At the rev-vdW-DF2 level, CH3CHCH2N(CH3)CH3* → CH3N(CH3)CH2CHCH2* + H* on the Al-terminated Ni2Al3(10-11) surface (remark: the barrier may be too low, as DFT didn't follow the whole path) shows a C-H distance in the transition state (breaking bond) of 2.06 Å, a magnitude of the transition state's imaginary frequency (rigid slab) of 186 cm-1, a net Bader charge on the adsorbate in the transition state of -1.02 e and a zero-point correction to the forward barrier of -0.16 eV.
According to rev-vdW-DF2, the cyclo[C(CHCH2)CHCHCHCH]* → cyclo[C(CHCH)CHCHCHCH]* + H* step on NiSi(010) (mixed Ni/Si termination, axes b < a < c) has a C-H distance in the transition state (breaking bond) of 1.75 Å, a magnitude of the transition state's imaginary frequency (rigid slab) of 934 cm-1, a net Bader charge on the adsorbate in the transition state of -2.14 e and a zero-point correction to the forward barrier of -0.19 eV.
According to rev-vdW-DF2, CH3CH2I* dissociation to CH3CHI* + H* on CO/Rh(111) with 9.9 CO species/nm² (surface cell area 1.01 nm²) has a C-H distance in the transition state (breaking bond) of 1.62 Å, a magnitude of the transition state's imaginary frequency (rigid slab) of 790 cm-1, a net Bader charge on the adsorbate in the transition state of 0.46 e and a zero-point correction to the forward barrier of -0.15 eV.
At the rev-vdW-DF2 level, the reaction CH3OH* → CH2OH* + H* on Ru(10-15) precovered with 1.8 acac per nm² (1.69 nm² cell, acac: acetylacetonate) shows a C-H distance in the transition state (breaking bond) of 1.49 Å, a magnitude of the transition state's imaginary frequency (rigid slab) of 879 cm-1, a net Bader charge on the adsorbate in the transition state of 0.03 e and a zero-point correction to the forward barrier of -0.17 eV.